Computed values

tetragonal BeHgS₂ (I-42d, tetragonal), S_Hg defect, at the chemical potential limit most favorable to the defect by r²SCAN with HSE06 band edges → formation energy at the VBM for charge state +3 1.46 eV, formation energy at the VBM for charge state +2 0.85 eV, formation energy at the VBM for charge state +1 1.01 eV, formation energy at the VBM for charge state 0 1.66 eV, formation energy at the VBM for charge state -1 3.39 eV, formation energy at the VBM for charge state -2 5.40 eV
orthorhombic CaP₂Sr₂ (Ibam, orthorhombic), Li_Sr defect, at the chemical potential limit most favorable to the defect by r²SCAN+rVV10 with HSE06 band edges → formation energy at the VBM for charge state +1 1.70 eV, formation energy at the VBM for charge state -1 2.52 eV
monoclinic C₁₆H₁₂K₂O₆ (P2₁/c, monoclinic), V_O defect, Wyckoff position 4e at (0.42, 0.24, 0.42), chemical potentials fixed by the host's decomposition products by r²SCAN+rVV10 with HSE06 band edges (remark: Its formation energy is below zero at every Fermi level, so either the crystal takes up this defect in bulk, or a competing phase that would limit it isn't listed) → formation energy at the VBM for charge state 0 -0.52 eV, formation energy at the VBM for charge state -1 4.40 eV
tetragonal AgIn₅Se₈ (P-42m, tetragonal), In_Se defect, defect on 4n (0.28, 0.28, 0.88), at its most favourable allowed chemical potentials by r²SCAN+rVV10 with HSE06 band edges → formation energy at the VBM for charge state +1 0.54 eV, formation energy at the VBM for charge state 0 1.69 eV, formation energy at the VBM for charge state -1 2.94 eV